Calculated properties

ScC2O4Br3 (C2/m)
functional: r²SCAN+rVV10
formation energy: -1.54 eV atom⁻¹